DFT results

Formula	Space group	Case	observed	Method	Remark	Result
DySBr	Pmmn	-	density = 5.24 g/cm³ (FeOCl type, X-ray density)	rVV10	-	unit-cell edge length a 4.100 Å; cell length b 5.420 Å; unit cell dimension c 7.896 Å; density ρ 5.195 g/cm3; nearest-neighbor distance averaged over all atoms 2.777 Å; avg. interlayer spacing 7.896 Å
L12 PtCu3	-	Ti incorporated on the Pt sublattice, substituted fraction x = 1/8	-	r2SCAN+SOC	doubtful: it includes the strain energy of another functional's geometry	ΔE_sub 0.54 eV
Na4LiRuO4	C2	-	-	r²SCAN	-	total magnetic moment per atom 0.30 μB per atom
HgZn2S2Se	R3m	P incorporated on the S sublattice (next to 4 Zn), substituted fraction x = 1/8	-	r2SCAN+rVV10	doubtful: the moment doesn't fit the electron count, so bands are partly filled on this k-mesh	M_tot per cell 0.555 Bohr magnetons; maximum spin magnetic moment on a single atom 0.087 Bohr magnetons
Ba4SrGaAl5	P-6m2	-	-	PBEsol	-	electronic density of states near the Fermi level (within about 0.4 eV) 0.666 states/eV per atom
L12 PtNi3	Pm-3m	Rh incorporated on the Ni sublattice, substituted fraction x = 1/24	-	PBEsol	-	ΔE_sub 0.24 eV
PtPdTe3S	P3m1	-	-	rVV10	-	bulk modulus B 57 GPa
PuIr2Si2	P4/nmm	(100) surface plane, 4.1 Å thick film	-	PBEsol	not the ground state	total magnetic moment per atom 1.10 μB per atom
bcc sodium	-	-	-	SOGGA	doubtful	electronic density of states near the Fermi level (within about 0.4 eV) 0.537 states/eV per atom
Mg2Pt4Pd2B	-	(101)-cut slab, around 9 Å thick, {111} surface in the parent cubic setting, substitutional Hg on the outermost Mg sites	-	LDA	-	E_vac − E_F 5.50 eV
Sc4GaN3	P63/mmc	S substituting for N (site 1 of 2), 16.7% S	-	HISS	-	electronic density of states near the Fermi level (within about 0.4 eV) 0.233 states/eV per atom
ordered KHf0.5Ti0.5S2	P2/m	-	-	r²SCAN	-	electronic density of states near the Fermi level (within about 0.4 eV) 0.558 states/eV per atom; ΔE_mix vs. R-3m KHfS2 and R-3m KTiS2 -13.37 meV/atom
Fe2Co2Ge	R-3m	(0001) surface plane, 8.2 Å thick film	-	LDA	doubtful: it includes the strain energy of another functional's geometry	γ_surf 2.60 J/m^2
CsLuTe2	R-3m	-	-	r²SCAN	-	formation enthalpy -1.58 eV per atom
Rb4PtAs2	C2/m	-	-	PBEsol	-	average volume per atom 38.8 A^3/atom
TaW3Se6Te2	Pmm2	Bi incorporated on the W sublattice (site 2 of 3), substituted fraction x = 1/6	-	rVV10	-	unit-cell edge length a 3.567 Å; cell length b 13.17 Å; unit cell dimension c 6.193 Å; mean dopant–neighbour distance over the 6 closest atoms 2.837 Å; lattice volume change on a per-atom basis 4.953 %
ZrNi3Ge2	P63/mmc	-	-	r2SCAN+rVV10	doubtful: it includes the strain energy of another functional's geometry	formation enthalpy -0.54 eV per atom
HgI2	-	neutral Hg vacancy in a sheet, 24-atom cell	-	SG4	doubtful	E_vac − E_VBM 6.05 eV
KIrS2	P-3m1	(11-20) surface, 3.7 Å film	-	r2SCAN+SOC	doubtful: it includes the strain energy of another functional's geometry	γ_surf 0.74 J/m^2
Ti2VO5	C2/c	Sn incorporated on the Ti sublattice, substituted fraction x = 1/8	-	PBEsol	doubtful: it relaxed to a cell whose proportions differ from the given one's by over 8%	ΔE_sub 4.88 eV
Y2ZrO5	C2/c	Cl incorporated on the O sublattice (site 3 of 3), substituted fraction x = 1/20	-	LDA	doubtful: it includes the strain energy of another functional's geometry	ΔE_sub 4.52 eV
Ba4Bi2O	I4mm	(100) surface, 13.0 Å film	-	r²SCAN	doubtful	E_vac − E_F 2.60 eV
Mg5Cu4Zn	P4/mmm	-	-	r²SCAN	-	electronic density of states near the Fermi level (within about 0.2 eV) 0.298 states/eV per atom
CoSb2O3Br2	P-1	-	-	PBEsol+DMFT	not the ground state	calculated band-gap energy 3.21 eV
AgCu5	P4/mmm	-	-	LDA	-	electronic density of states near the Fermi level (within about 0.2 eV) 0.288 states/eV per atom
Co2NiAl5	I4mm	-	-	r2SCAN+rVV10	-	average volume per atom 12.3 A^3/atom
L10 iron platinum	P4/mmm	In incorporated on the Pt sublattice, substituted fraction x = 1/16	-	PBEsol	-	electronic density of states near the Fermi level (within about 0.4 eV) 0.768 states/eV per atom; spin polarization near E_F -36.17 %; maximum spin magnetic moment on a single atom 2.882 Bohr magnetons
Ga2AlN2As	Pm	neutral As-on-Ga antisite defect (site 1 of 4), pure-element reservoirs, 24-atom supercell	-	r²SCAN	-	E_form 2.82 eV
Rh2CoAl3	P4/mmm	(101) surface plane, 11.1 Å thick film	-	HISS	doubtful: it includes the strain energy of another functional's geometry	γ_surf 2.76 J/m^2
Ca3PdAg2	P4/mmm	neutral Ca vacancy (14-fold site), 24-atom cell, from the pure elements	-	r²SCAN	doubtful	E_form 1.38 eV
ordered Hf0.75Ti0.25SSe	P-3m1	Cl incorporated on the S sublattice (site 2 of 2), substituted fraction x = 1/12	-	HSE06+D3(BJ)	doubtful: it includes the strain energy of another functional's geometry	ΔE_sub 0.28 eV
Ru2NiCu5	P3m1	-	-	r²SCAN	-	elastic modulus C33 326.4 GPa; elastic modulus C44 58.06 GPa; ν_VRH 0.343; aggregate compressional wave velocity V_P 5.449 km/s; transverse elastic wave velocity in the polycrystal 2.662 km/s; elastic Debye temperature θ_D 388.0 K